DFT results

Task: estimate the r²SCAN+rVV10 result for a neutral Ga-on-Cr antisite (GaCr) in TaCrGaC [P-6m2, #187] (supercell of 32 atoms) (remark: doubtful).
Answer: net spin moment of the cell 13.67 μB